DFT results

CHOH/Ru(0001) with 1.3 preadsorbed C6H5C2H5 per nm² (1.59 nm² cell, PhEt: ethylbenzene) was studied in RPBE//rev-vdW-DF2 (remark: the same calculation in rev-vdW-DF2 missed its lab check on clean surfaces; an adsorbed state may be short-lived), where its formation energy referenced to gas-phase CH<sub>4</sub>, H<sub>2</sub>O and H<sub>2</sub> equals 2.35 eV. SiClI* on Si-terminated PtSi(011) (setting with b < a < c) was studied in r2SCAN+rVV10//rev-vdW-DF2 (remark: the same calculation in rev-vdW-DF2 missed its lab check), where its energy of formation from HCl(g), SiH<sub>4</sub>(g), HI(g) and H<sub>2</sub>(g) equals -2.38 eV. CH3CH(CH3)NCHCNCH(CH3)CH3 adsorbed on Si-terminated CoSi2(111) was studied in RPBE//rev-vdW-DF2 (remark: the same calculation in rev-vdW-DF2 missed its lab check), where its formation energy referenced to gas-phase CH<sub>4</sub>, NH<sub>3</sub> and H<sub>2</sub> equals 9.12 eV. Within rev-vdW-DF2, CN on the (111) surface of iridium precovered with 3.9 carbon atoms per nm² (cell cross-section 1.03 nm^2) (remark: this method missed its lab check on clean surfaces; the search may have missed a lower arrangement of the layer) is found to have a formation energy referenced to gas-phase CH<sub>4</sub>, NH<sub>3</sub> and H<sub>2</sub> of 2.71 eV and an adsorption energy relative to that on the clean surface (positive = destabilized) of 0.31 eV. COH adsorbed on the Si-terminated Mo<sub>3</sub>Si(110) surface was studied in rev-vdW-DF2 (remark: this method missed its lab check), where its formation energy referenced to gas-phase CH<sub>4</sub>, H<sub>2</sub>O and H<sub>2</sub> equals 2.03 eV. Within r2SCAN+rVV10//rev-vdW-DF2, Mo((CH3)3CN)2(CH3NCH2)(N(CH3)2) adsorbed on Mo(321) (remark: the same calculation in rev-vdW-DF2 missed its lab check; some starts fell apart, so it may be short-lived) is found to have a formation energy ΔE<sub>f</sub> with respect to solid molybdenum and gaseous CH<sub>4</sub>, NH<sub>3</sub> and H<sub>2</sub> of 5.94 eV. BH on the (111) surface of rhodium precovered with 13.9 fluorine atoms per nm² (cell cross-section 1.01 nm^2) was studied in RPBE//rev-vdW-DF2 (remark: the same calculation in rev-vdW-DF2 missed its lab check on clean surfaces; an adsorbed state may be short-lived), where its energy of formation from BH<sub>3</sub>(g) and H<sub>2</sub>(g) equals -0.01 eV and its adsorption energy relative to that on the clean surface (positive = destabilized) equals 1.60 eV. Within HSE06 hybrid DFT, low-density amorphous InGaZnO<sub>4</sub> (5.24 g/cm³) with an O vacancy (O site with 2 In + 2 Zn neighbours, averaged over 4 sites, E<sub>F</sub> = CBM, ½O<sub>2</sub> reference) (remark: a learned potential made the glass; not checked against measurements) is found to have a ΔE<sub>f</sub> (charge +2) of 3.86 eV. Within rev-vdW-DF2, SiBrI adsorbed on the (131) surface of C54-phase TiSi<sub>2</sub> with mixed Si/Ti termination (lattice parameters a < b < c) (remark: this method missed its lab check; a bond is so stretched that an adsorbate may be little more than its pieces; some starts fell apart, so it may be short-lived) is found to have an energy of formation from HBr(g), SiH<sub>4</sub>(g), HI(g) and H<sub>2</sub>(g) of -3.96 eV.